Simulation summary

crystal & symmetry & system & method & remark & result \\
\hline
beta-Ga2O3 & C2/m & Al on Ga's site next to a vacancy of O, on the O site with 3 Ga neighbours at a mean 1.91 Å and the Ga site with 6 O neighbours at a mean 2.00 Å, net spin 1 μB at charge +1 and 0 μB at charge 0, in a metastable form at charge 0 & HISS & one charge is never the lowest (negative U); the pair isn't bound at some charges; this method missed its lab check & ε(+/0) − E$_{v}$ 3.54 eV; E$_{c}$ − ε(+/0) 1.85 eV \\
Ge & - & $\mathrm{As_{Ge}}$-$\mathrm{Bi_{Ge}}$ associate, spin state with total moment 0 μB for defect charge +2 and 1 μB for defect charge +1 & r2SCAN & one charge is never the lowest (negative U); the pair isn't bound at some charges; this method missed its lab check & ε(2+/+) − E$_{v}$ 0.18 eV; E$_{c}$ − ε(2+/+) 0.27 eV \\
ordered Hf$_{0.5}$Zr$_{0.5}$O$_{2}$ & #2 & $\mathrm{Co_{Zr}}$ center, ordered phase of the alloy & HSE06 & less sure for a partly filled d or f shell; a charge may not be stable; the host's gap may be too narrow; this method missed its lab check & ε(+/0) − E$_{v}$ 0.71 eV; E$_{c}$ − ε(+/0) 4.74 eV; ε(0/-) − E$_{v}$ 0.72 eV; E$_{c}$ − ε(0/-) 4.73 eV \\
ordered Mg$_{0.25}$Zn$_{0.75}$Se & #215 & $\mathrm{Ti_{i}}$ center, ordered phase of the alloy & r2SCAN with HSE06 band edges & a lower state may be missing; less sure for a partly filled d or f shell; a charge may not be stable; an unsure finite-size correction; the host's gap may be too narrow & ε(4+/3+) − E$_{v}$ 0.26 eV; E$_{c}$ − ε(4+/3+) 2.38 eV \\